DFT-PBEsol gives the (100) surface of VGe2 in I4/mmm (6.5 Å film) a surface formation energy of 2.0 J m-2. PBEsol+DMFT predicts that Cr4BC in Fdd2 has a maximum long-time d-shell magnetic moment in the paramagnetic phase of 0.204 μB, a maximum instantaneous local moment of a d shell of 1.901 μB and an effective mass enhancement of 1.243.